bulk CdTe (F-43m) in which 3.12% of the tellurium sites are occupied by phosphorus (impurity density 4.5×10²⁰ cm⁻³), ordered neutral dopants, r2SCAN+rVV10 lattice parameters of the pristine host, spin-orbit coupling neglected by HSE06 on r2SCAN geometries (remark: not checked against measurements) -> Fermi level below the valence band edge 0.127 eV, Fermi level below the conduction band edge 1.625 eV
bulk CdTe (F-43m) in which 6.25% of the tellurium sites are occupied by arsenic (impurity density 9.0×10²⁰ cm⁻³), ordered neutral dopants, r2SCAN+rVV10 lattice parameters of the pristine host, spin-orbit coupling neglected by r²SCAN (remark: not checked against measurements) -> Fermi level below the valence band edge (undoped host with as many holes in jellium) 0.196 eV